An O atom (of a hydroxyl; neighbours In at 2.12 Å (which has 5 O), Zn at 2.19 Å (5 O), In at 2.32 Å (5 O); H at 0.967 Å; 0.97 Å from the defect) at interstitial H (charge -1; as a hydroxyl; nearest metals Zn at 2.4 Å, In at 2.7 Å, Zn at 2.8 Å, In at 2.9 Å and In at 2.9 Å) in InGaZnO4 (amorphous, low density, 5.24 g/cm³) was studied in LAK ΔSCF on r2SCAN geometries (remark: a learned potential made the glass; it may ionize in a larger cell; metals trap two of the electrons, and in HSE06 such forms are almost never as stable as charge +1; without the cell's charged background, about 0.2 eV higher per unit of positive charge), where its oxygen 1s core-level binding energy minus its mean value in the film without defects equals 1.47 eV.
An O atom (in a molecule with no bond to the surface; bonded to 2 H; accepting an H bond from O, donating an H bond to O) of intact adsorbed H2O on am-SiO2 with a surface OH concentration of 4.1 per nm² (adsorbate coverage of 0.69 per nm²) was studied in PBEsol ΔSCF on r2SCAN+rVV10 geometries (remark: not checked against measurements; one small patch, and a learned potential made the glass; the surface is metastable, as it has a lower form), where its O 1s CLS relative to O coordinated to 2 H in an isolated H2O molecule equals -0.81 eV.